DFT results

Within HSE06, the Al_C defect in 3C-CSi (charge state +3, 2 unpaired electrons, off-site Al resembling a vacancy-interstitial pair) (remark: its small supercell probably lowers the symmetry; from a small supercell, whose images affect the defect strongly) is found to have a length of each of the 3 shortest Al–C contacts, counting neighbors of Al and of its unrelaxed position of 2.06 angstrom, an Al–C stretching force constant for the 3 nearest C atoms among the neighbors of Al and of its initial site of 4.8 eV/Å², a length of each of the 3 shortest Al–Si contacts, counting neighbors of Al and of its unrelaxed position of 2.27 angstrom, an Al–Si stretching force constant for the 3 nearest Si atoms among the neighbors of Al and of its initial site of 11.3 eV/Å², an Al–Si distance (4th nearest Si among the neighbors of Al and of its original site) of 3.46 angstrom and an Al–Si bond-stretching force constant (4th closest Si atom among the neighbours of Al and of its original site) of 0.4 eV/Å².